Simulation summary

hydroxylated α-cristobalite SiO2(101) (4.9 OH/nm², single silanols), etch step (*O)3SiBr + HF(g) → (*O)3SiF + HBr(g) (HF replacing Br), 1.63 nm² surface cell; r2SCAN+rVV10; vacuum-aligned HOMO level of the starting slab: -7.97 eV; E_LUMO (slab, before reaction, vs. vacuum): -1.59 eV; outward dipole moment of the cell at the TS relative to the unreacted surface: 0.03 e Å